Simulation summary

compound, system, method, remark, result
non-crystalline InGaZnO4 formed by cooling at 3 kelvin per picosecond, "In atom (bonded to 6 O at 2.08 to 2.36 Å), undefected host, quenched structure no. 1", r2SCAN, "such values missed their lab check, which had only other elements; a learned potential made the glass; the sign means little, as η is near 1", quadrupole coupling C_Q of ¹¹⁵In 238 MHz; field-gradient asymmetry η 0.94
α-quartz O2Si, "Cu_i-N_O, ground-state structure at each charge state q", HSE06, the supercell may bias an open shell's anisotropy; not checked against measurements, "lowest principal value of the elastic dipole (positive if it expands the crystal) (charge +1, Fermi level at the valence band top) 0.2 eV; middle principal value of the elastic dipole (positive if it expands the crystal) (charge +1, Fermi level at the valence band top) 2.6 eV; highest principal value of the elastic dipole (positive if it expands the crystal) (charge +1, Fermi level at the valence band top) 4.1 eV"